Computed values

Compound & Space group & Case & Functional & Remark & Result & observed \\
\hline
PtS2 (platinum disulfide) & P6_3mc & in the PbS2 lattice & SCAN & - & hole mass (harmonic mean over directions) 1.019 m_e & - \\
ordered MgAs0.5P3.5 & P1 & - & PBEsol & doubtful: the gap is so narrow that the bands may be inverted & hole mass (harmonic mean over directions) 0.312 m_e & - \\
potassium indium bismuth chloride (K2InBiCl6) & R3 & - & r2SCAN & - & hole mass (harmonic mean over directions) 0.487 m_e & - \\
C4OS5 & Pc & at 2 GPa & vdW-DF-cx & - & hole mass (harmonic mean over directions) 1.588 m_e & - \\
Al2S3 (aluminum sulfide) & Cm & in the Ga2S3 lattice & GLLB-SC & doubtful & hole mass (harmonic mean over directions) 1.288 m_e & - \\
B2Se3 (boron selenide) & P3_121 & - & LDA & - & hole mass (harmonic mean over directions) 1.208 m_e & - \\
PbGe3O8 & C2/m & under uniaxial strain of -0.8% in the [010] direction & SCAN & - & hole mass (harmonic mean over directions) 1.459 m_e & - \\
InSiO3 & P-31m & -3% uniaxial strain along [1-100], other dimensions held & LDA & - & hole mass (harmonic mean over directions) 0.985 m_e & - \\
Ga4B2N4AsP & Cm & - & PBEsol & doubtful & hole mass (harmonic mean over directions) 0.297 m_e & - \\
ordered AlP0.125As0.375Sb0.5 & C2 & - & optB88-vdW & - & hole mass (harmonic mean over directions) 0.261 m_e & - \\
LaHfSbO6 & P312 & - & mTASK & doubtful: the run may have ended in a false, metastable or unconverged electronic or spin state & hole mass (harmonic mean over directions) 2.344 m_e & - \\
ZrGeO4 (zirconium germanate) & I4_1/a & shear strain of +4.5% between the [100] and [001] directions & mBJ & doubtful & hole mass (harmonic mean over directions) 1.688 m_e & - \\
Y2AsPO6 & R3m & - & r2SCAN & doubtful & hole mass (harmonic mean over directions) 7.371 m_e & - \\
sodium lanthanum indium iodide (NaLaIn2I6) & R3 & under uniaxial strain of -3% in the [0001] direction & r²SCAN-L & - & hole mass (harmonic mean over directions) 1.603 m_e & - \\
wurtzite GaP & P63mc & +3% shear strain between [1-100] and [0001] & GLLB-SC & - & hole mass (harmonic mean over directions) 0.294 m_e & unstrained GaP (F-43m): hole mass = 0.5 m_e (mean value) \\
indium aluminum arsenide (InAl2As3) & Imm2 & under uniaxial strain of +1% in the [001] direction & r2SCAN & - & hole mass (harmonic mean over directions) 0.225 m_e; energy relative to the unstrained cell 0.545 meV/atom; uniaxial stress, positive in tension 0.719 GPa & - \\